First-principles data

[HSE06] an O vacancy with added N near the interface of orthorhombic Hf0.5Zr0.5O2(100) on amorphous Al2O3, 0.7 Å into the amorphous Al2O3 from interface 1 (remark: one site in one model; a metastable level; the passivant doesn't stay bonded at the defect; this method missed its lab check): defect charge transition energy (+4/+3) above the valence band edge of orthorhombic Hf0.5Zr0.5O2 = 1.59 eV